Formula & Symmetry & System & Method & Elastic strain energy [meV/atom] & Uniaxial stress σ (positive in tension) [GPa] \\
\hline
ordered In$_{0.8}$Al$_{0.2}$N & R3m & -1.5% strain applied along the [1$\bar{1}$00] axis & PET-OMat-S (machine-learned potential) & 1.628 & -2.357 \\